{"compound": "Mo₈VTiHf₂", "space_group": "#115", "method": "DFT (LDA)", "remark": "doubtful: it includes the strain energy of another functional's geometry", "alloy formation enthalpy from the P-4m2 parent compounds TiV₃Mo₈ and Hf₃TiMo₈ [meV/atom]": -0.999}